crystal & symmetry & system & method & conduction band minimum below the vacuum level [eV] \\
\hline
calcium diselenite (CaSe2O5) & Pbca & (001) surface plane, O-terminated, with O beneath, from the bulk band edges & HSE06 hybrid DFT & 2.27 \\
cobalt trifluoride (CoF3) & C2/c & (31-1) surface plane, terminated by 2 F, with F beneath, from the bulk band edges & HSE06 hybrid DFT & 7.65 \\